Within harmonic transition-state theory on r2SCAN+rVV10//rev-vdW-DF2, the MoO2Cl2* + SiI3* → MoO2Cl* + SiClI3* step on the (110) surface of Mo3Si with Si termination (remark: the same calculation in rev-vdW-DF2 missed its lab check on barriers; close to its periodic image, so may depend on the cell's size; further bonds break past the saddle) is found to have a log10 of the forward rate constant in site⁻¹ s⁻¹ at 200 °C and unit coverages of 3.4, a log10 of the forward rate constant in site⁻¹ s⁻¹ at 300 °C and unit coverages of 5.0, a log10 of the forward rate constant in site⁻¹ s⁻¹ at 400 °C and unit coverages of 6.2 and a log10(k_rev/s⁻¹) at 300 °C, per site at unit coverages of 5.0.
Within PBE0-D3(BJ)//ωB97X-D3(BJ), gaseous InHI (name: hydridoiodoindium) (remark: not checked against measurements) is found to have an ionisation energy (vertical) of 7.92 eV, an adiabatic IE of 7.08 eV and an adiabatic EA of 2.24 eV.
An In atom (bonded to 6 O; 3.40 Å from the defect) at an O vacancy holding two H (charge 0; as two H on metals; the missing O was bonded to 1 In, 1 Ga and 1 Zn; nearest metals Ga at 1.7 Å, Zn at 1.8 Å, In at 2.7 Å, Zn at 2.8 Å and In at 3.5 Å) in low-density amorphous structure of InGaZnO4 at 5.24 grams per cubic centimetre was studied in DFT-r2SCAN (remark: not checked against measurements; a learned potential made the glass; with the core hole its sign may differ), where its ΔEB(In 1s, initial state) with respect to the pristine-film In average equals -0.26 eV and its initial-state In 1s core-level binding energy shift relative to the same atom in the defect-free structure equals -0.04 eV.
the gas-phase dissociative ionization e⁻ + SiMe(OH)2 → Si(OH)2⁺ + CH3 + 2 e⁻ was studied in B2GP-PLYP-D3(BJ)//ωB97X-D3(BJ) (remark: not checked against measurements), where its 0 K thermochemical limit for the reaction equals 10.69 eV.